HfO<sub>2</sub> (amorphous) on WS<sub>2</sub> (monolayer), S vacancy (charge -1; spin moment 1 μB; 1.5 Å into the monolayer WS2 from the interface; nearest its centre are W at 2.4 Å, W at 2.4 Å and W at 2.4 Å) in a stack by PBEsol on HSE06+D3(BJ) geometries (remark: atoms' shifts narrowly missed their lab check; one small model of the interface) → defect-induced W 4f XPS binding energy shift in the initial-state approximation, averaged over the 2 atoms forming the lower-valued of 2 sets located 2.4 Å from the center of the defect -0.71 eV, initial-state W 4f BE shift due to the defect for the atom with the higher of 2 distinct values 2.4 Å from its center -0.49 eV, mean initial-state S 2p core-level shift (CLS) in binding energy due to the defect for 2 atoms at 3.0 Å from its centre -0.39 eV, mean initial-state S 2p core-level shift (CLS) in binding energy due to the defect for 4 atoms at 3.1 Å from its centre -0.35 eV, defect-induced initial-state S 2p core-level shift for one atom 3.2 Å from the defect center -0.60 eV, defect-induced initial-state O 1s core-level shift for one atom 3.4 Å from the defect center -0.06 eV